{"compound": "amorphous Ge16Te40.3Se43.7 (at.%)", "method": "r2SCAN+D3", "remark": "a learned potential made the glass", "energy of formation [eV per atom]": -0.0251}
{"compound": "amorphous SiO2–B2O3 (86.4 mol% SiO2, 13.6 mol% B2O3)", "method": "r²SCAN", "remark": "a learned potential made the glass", "static dielectric constant": 3.74}
{"compound": "amorphous SiO2–B2O3–Al2O3 (66.7 mol% SiO2, 29.3 mol% B2O3, 4 mol% Al2O3)", "method": "r2SCAN+rVV10", "remark": "a learned potential made the glass", "mass per unit volume [g cm⁻³]": 2.076, "Young's modulus (Y) [GPa]": 46.9, "average cation coordination number": 3.56, "mean bond distance [Å]": 1.533, "formation energy E_f [eV per atom]": -2.79}
{"compound": "amorphous Se90Si10", "method": "r2SCAN with HSE06's shift", "remark": "a learned potential made the glass", "real part of the refractive index at 1550 nm": 2.454}
{"compound": "amorphous Ge41Se59 (at.%)", "method": "r2SCAN with HSE06's shift", "remark": "a learned potential made the glass; this method failed a lab check: Tauc gap, between like materials", "calculated band gap energy by the Tauc method [eV]": 1.26}
{"compound": "amorphous Ge18Si10As27Te36.9Se8.1 (at.%)", "method": "a learned potential", "density (d) [g cm⁻³]": 4.777, "atomic density [atoms/nm³]": 32.11, "average coordination": 2.869}
{"compound": "amorphous SiO2–B2O3 (88.3 mol% SiO2, 11.7 mol% B2O3)", "method": "r2SCAN+rVV10", "remark": "a learned potential made the glass", "mass per unit volume [g cm⁻³]": 2.194, "Young's modulus (Y) [GPa]": 52.7, "average cation coordination number": 3.77, "mean bond distance [Å]": 1.578, "formation energy E_f [eV per atom]": -2.88}
{"compound": "amorphous Si0.65Mg0.35O0.66N0.66", "method": "r2SCAN+rVV10", "remark": "a learned potential made the glass", "mass per unit volume [g cm⁻³]": 2.866, "Young's modulus (Y) [GPa]": 155, "average cation coordination number": 4.28, "mean bond distance [Å]": 1.851, "formation energy E_f [eV per atom]": -2.02}
{"compound": "Co78Zr12B10 glass (at.%)", "method": "r²SCAN", "remark": "a learned potential made the glass", "mass per unit volume [g cm⁻³]": 8.260, "mean coordination number ⟨r⟩": 12.1, "mean bond distance [Å]": 2.534, "formation energy E_f [eV per atom]": -0.0154}
{"compound": "amorphous Ge36Se37S27 (at.%)", "method": "r²SCAN", "remark": "a learned potential made the glass", "static dielectric constant": 9.15}
{"compound": "amorphous Si0.595Al0.405O0.9N0.6", "method": "a learned potential", "density (d) [g cm⁻³]": 2.778, "atomic density [atoms/nm³]": 82.91, "average cation coordination number": 4.103}
{"compound": "amorphous Si0.48Al0.36Zr0.16O0.73N0.73", "method": "r2SCAN+rVV10", "remark": "a learned potential made the glass", "mass per unit volume [g cm⁻³]": 3.446, "Young's modulus (Y) [GPa]": 162, "average cation coordination number": 4.39, "mean bond distance [Å]": 1.850, "formation energy E_f [eV per atom]": -2.14}
{"compound": "amorphous Ge20Te32Se24S24 (at.%)", "method": "r2SCAN with HSE06's shift", "remark": "a learned potential made the glass", "real part of the refractive index at 1550 nm": 2.860}
{"compound": "amorphous Ge10As20Sb35Se35 (at.%)", "method": "r2SCAN with HSE06's shift", "remark": "a learned potential made the glass", "real part of the refractive index at 1550 nm": 4.137}
{"compound": "amorphous Si0.66Al0.24Ca0.1O0.98N0.53", "method": "r2SCAN+rVV10", "remark": "a learned potential made the glass", "mass per unit volume [g cm⁻³]": 2.767, "Young's modulus (Y) [GPa]": 127, "average cation coordination number": 4.30, "mean bond distance [Å]": 1.830, "formation energy E_f [eV per atom]": -2.34}
{"compound": "amorphous Si11.5As24Sb11S53.5 (at.%)", "method": "a learned potential", "density (d) [g cm⁻³]": 2.991, "atomic density [atoms/nm³]": 34.80, "average coordination": 2.593}
{"compound": "amorphous SiO2–Al2O3 (70.1 mol% SiO2, 29.9 mol% Al2O3)", "method": "r²SCAN", "remark": "a learned potential made the glass", "static dielectric constant": 5.62}
{"compound": "amorphous Si0.69Y0.17La0.14O0.57N0.85", "method": "r2SCAN+rVV10", "remark": "a learned potential made the glass", "mass per unit volume [g cm⁻³]": 3.999, "Young's modulus (Y) [GPa]": 137, "average cation coordination number": 4.87, "mean bond distance [Å]": 2.052, "formation energy E_f [eV per atom]": -2.08}
{"compound": "amorphous Ge21Si39Te40 (at.%)", "method": "r2SCAN+rVV10", "remark": "a learned potential made the glass", "mass per unit volume [g cm⁻³]": 4.492, "Young's modulus (Y) [GPa]": 43.7, "mean coordination number ⟨r⟩": 3.21, "mean bond distance [Å]": 2.507, "formation energy E_f [eV per atom]": 0.0879}
{"compound": "amorphous C38N36Si26 (2.742 g/cc)", "method": "r2SCAN with HSE06's shift", "remark": "a learned potential made the glass; this method failed a lab check: refractive index", "real part of the refractive index at 633 nm": 2.606}
{"compound": "amorphous Si0.68Al0.19Zr0.13O0.95N0.64", "method": "r²SCAN", "remark": "a learned potential made the glass", "static dielectric constant": 8.95}
{"compound": "amorphous HfO2–TiO2–Ta2O5 (55.2 mol% HfO2, 34.3 mol% TiO2, 10.5 mol% Ta2O5)", "method": "r2SCAN with HSE06's shift", "remark": "a learned potential made the glass", "calculated band gap energy by the Tauc method [eV]": 4.28, "real part of the refractive index at 633 nm": 2.201}
{"compound": "amorphous C15H50N15Si20 (2.210 g/cc)", "method": "r²SCAN", "remark": "a learned potential made the glass", "static dielectric constant": 6.53}
{"compound": "amorphous Se80Ge20", "method": "r2SCAN with HSE06's shift", "remark": "a learned potential made the glass; this method failed a lab check: Tauc gap, between like materials", "calculated band gap energy by the Tauc method [eV]": 1.74}